DFT results

- CoFe6 (space group R-3m, rhombohedral), P = 4.5 GPa: PBEsol lattice constant a 3.929 Å, lattice constant c 16.85 Å, density ρ 8.714 g/cm³, average nearest-neighbor distance ⟨d_NN⟩ 2.402 Å, minimum first-shell coordination distance d_min of Co 2.403 Å, largest Co–ligand distance in the first coordination shell 2.405 Å
- PdSc2Si2 (space group C2/m, monoclinic): MS0 (remark: doubtful: it includes the strain energy of another functional's geometry) E_f -0.9 eV per atom
- C8H5ClN4 (space group P-1), at 1.5 GPa: r2SCAN+D3(BJ) harmonic mean of the directional hole effective masses 1.975 mₑ
- V2Ta2Si4As3P (space group I4mm, tetragonal): LDA DOS near E_F (about ±0.4 eV) 0.296 states/eV per atom
- Sn4NiPd2 (space group R-3m, rhombohedral), +1.5% uniaxial deformation along [1-100]: PBEsol DOS near E_F (about ±0.2 eV) 0.371 states/eV per atom, E_strain 1.101 meV per atom, uniaxial stress σ (positive in tension) 1.165 GPa
- Ti3Ru4 (space group I4/mmm), on the lattice of Ti3Cu4: PBEsol DOS near E_F (about ±0.2 eV) 0.920 states/eV per atom
- B8P6SbAs (space group Amm2, orthorhombic): DD-RSH-CAM theoretical smallest direct gap 1.800 eV
- Ag2CaSrAsP (space group P-3m1, trigonal), biaxial ε_∥ = -1.5%, (0001) plane: HSE06 lattice strain Δd/d_0 of the (0001) planes 1.067 %
- CaMgPd2Si2 (space group P-3m1), +0.5% uniaxial strain along [11-20]: PBEsol DOS near E_F (about ±0.2 eV) 0.423 states/eV per atom, E_strain 0.244 meV per atom, uniaxial stress σ (positive in tension) 0.714 GPa
- Zn4Cd2MgTe7 (space group R3m, rhombohedral): PET-OMat-S+D3(BJ) (machine-learned potential) single-crystal elastic constant C44 14.09 GPa, polycrystalline Poisson's ratio ν (Hill average) 0.331, polycrystalline longitudinal elastic wave velocity v_l 3.445 km s⁻¹, transverse sound velocity v_t of the polycrystalline aggregate 1.731 km s⁻¹, θ_D^el 184.7 K
- PtSeO4 (space group Cmcm, orthorhombic): r2SCAN+rVV10 theoretical energy band gap 0.5 eV
- La2AsBr2 (space group P-3m1): MACE-MPA-0 (machine-learned potential) (remark: doubtful: it includes the strain energy of another functional's geometry) E_f -1.9 eV per atom
- Ni2IrTiGe2 (space group P4mm, tetragonal): LDA DOS near E_F (about ±0.2 eV) 1.062 states/eV per atom
- TiCo6Al6 (space group Immm): PBEsol magnetization M 0.2 μB/atom
- Al2Ga2PSb3 (space group P1, triclinic), P1 chemical order, 42% hetero-pairs: HSE06 density ρ 4.587 g/cm³, average nearest-neighbor distance ⟨d_NN⟩ 2.512 Å, lattice constant a 7.307 Å, b lattice parameter 7.315 Å, lattice constant c 8.463 Å
- GaAl5P4N2 (space group Cm): PBEsol V/N 17 A^3/atom